Computed values

Q: What does HSE06+rVV10 on r2SCAN+rVV10 geometries give for one palladium atom on a suspended hexagonal BN single layer with a four-atom nanopore centred on a missing N site, its three neighbours also missing (remark: the same calculation in r2SCAN+rVV10 missed its lab check)?
A: The binding energy (at its deepest site, against the free atom, positive if bound) is 5.49 eV and the energy relative to an adatom on the pristine sheet (at its deepest site) is -4.50 eV.

Task: estimate the harmonic transition-state theory on rev-vdW-DF2 result for AlCl2(a) → AlCl(a) + Cl(a) on the Rh(111) facet (remark: this method missed its lab check on barriers).
Answer: log10 of the forward rate constant in s⁻¹ (200 °C) 10.6, log10 of the forward rate constant in s⁻¹ (300 °C) 11.0, log10 of the forward rate constant in s⁻¹ (400 °C) 11.2 and log10 of the backward rate constant in s⁻¹ (300 °C, per site at unit coverages) 9.3

Task: estimate the r²SCAN result for an O atom (bonded to 3 In and 1 Zn; 3.04 Å from the defect) at interstitial H (charge -1; as a hydroxyl; nearest metals Ga at 2.3 Å, In at 2.7 Å, In at 2.7 Å, Zn at 3.1 Å and In at 3.2 Å) in non-crystalline In–Ga–Zn oxide with [In]:[Ga]:[Zn] = 3:1:2 (remark: not checked against measurements; a learned potential made the glass; metals trap two of the electrons, and in HSE06 such forms are almost never as stable as charge +1; includes a lasting rearrangement of the glass; without the cell's charged background, about 0.2 eV higher per unit of positive charge; with the core hole its sign may differ).
Answer: initial-state O 1s binding-energy shift (relative to its element's mean in the defect-free film) -0.13 eV and initial-state O 1s binding-energy shift (relative to the same atom without the defect) -0.06 eV

Task: estimate the optB88-vdW//r2SCAN+rVV10 result for the reaction FC6H4NH2* → FC6H4NH2 at a full inhibitor layer of FC6H4NH2 (bound by FC6H4NH2 + OH* → C6H5NF* + H2O; 3.6 per nm²) on a-Al2O3 (7.2 OH/nm²) (supercell area of 1.11 nm²) (remark: r2SCAN+rVV10 missed its lab check on layers' densities and losses; one patch of a glass that a learned potential made; the slab has a lower form).
Answer: reaction energy (to the separated products) 1.52 eV

Task: estimate the rev-vdW-DF2 result for the elementary step CNH* → NH* + C* on RhAl(110) with mixed Al/Rh termination (remark: not checked against measurements).
Answer: reaction energy (each species adsorbed separately) 0.75 eV

Task: estimate the ωB97M-V/SMD//B3LYP-D4 result for the aqueous reaction with reactants Cl2 and GeH2(SiH3)2 and products SiH3Cl and GeH2Cl(SiH3) (pure water as a continuum only, non-dissociated solutes at 1 mol/L) (remark: checked against only a few measurements).
Answer: Gibbs energy of reaction at 25 °C -328.9 kJ/mol and electronic energy of reaction -329.3 kJ/mol

Q: What does RPBE//rev-vdW-DF2 give for the dissociation of adsorbed MoOCl4 into adsorbed MoCl4 and O on Mo-covered, Si-terminated tetragonal MoSi2(112) (19.4 Mo nm⁻²) (A = 1.24 nm²) (remark: the barrier may be far too high, as the path may not begin at the reactant's lowest pose; the surface itself rearranges; the layer rearranges into a lower form than its reference; only an estimate, as no saddle converged)?
A: The energy of the transition state relative to the gas-phase reactant is -5.58 eV.

Task: estimate the transition-state theory on r2SCAN+rVV10 result for tetrakis(dimethylamido)hafnium adsorbed on a full inhibitor layer of aniline (bound by aniline → C6H6N* + ½ H2; 1.9 per nm²), less one molecule per cell, on bare Ru(0001) (1.57 nm² cell) (remark: not checked against measurements; with estimated vibrations).
Answer: Arrhenius activation energy of molecular desorption (250 °C) 3.16 eV, log10 of the prefactor of molecular desorption in s⁻¹ (250 °C) 23.6, log10 of the rate constant of molecular desorption in s⁻¹ (150 °C) -14.1, log10 of the rate constant of molecular desorption in s⁻¹ (250 °C) -6.9 and log10 of the rate constant of molecular desorption in s⁻¹ (350 °C) -2.0

Q: What does TASK give for an O vacancy with added 2 H near the interface of amorphous Al2O3 on amorphous SiO2 (1.2 Å into the amorphous Al2O3 from interface 1) (remark: one site in one model; a nearby site is lower; a lower state of another sort isn't counted; the same calculation in HSE06 missed its lab check)?
A: The transition level above valence band of amorphous Al2O3 (+2/0) is 2.23 eV.

Q: What does harmonic transition-state theory on optB88-vdW//rev-vdW-DF2 give for HCHO* → HCO* + H* on the Si-terminated CoSi2(111) surface (remark: the same calculation in rev-vdW-DF2 missed its lab check on barriers)?
A: The log10 of the forward rate constant in s⁻¹ (200 °C) is 6.3, the log10 of the forward rate constant in s⁻¹ (300 °C) is 7.5, the log10 of the forward rate constant in s⁻¹ (400 °C) is 8.4, the log10 of the backward rate constant in s⁻¹ (300 °C, per site at unit coverages) is 6.8 and the log10 of the reaction probability per collision from the gas (300 °C) is -0.2.

Task: estimate the r2SCAN+rVV10 with PBEsol's Born charges and ε∞ result for Nb-substituted BaTiO3 perovskite (2 Nb replacing Ti, 1 Ba vacancy, 8-f.u. cell) (minimum-energy arrangement among those tried, cell and ions relaxed to zero stress, Cm, pseudocubic directions a ≤ b ≤ c, single-domain state, fixed cell, 0 K) (remark: this method missed its lab check; the cell is polar, so this may be a frozen ferroelectric's response).
Answer: lowest principal static permittivity 50.1, middle principal static permittivity 55.7 and highest principal static permittivity 141

Task: estimate the harmonic transition-state theory on RPBE//rev-vdW-DF2 result for the reaction Ta(C2H5)Cl4* + H* → TaCl4* + C2H6* on Al-terminated Al3Ta(110) (remark: a lower minimum lies just before the saddle).
Answer: log10 of the forward rate constant in s⁻¹ (200 °C, per site at unit coverages) 8.6, log10 of the forward rate constant in s⁻¹ (300 °C, per site at unit coverages) 9.4 and log10 of the forward rate constant in s⁻¹ (400 °C, per site at unit coverages) 9.9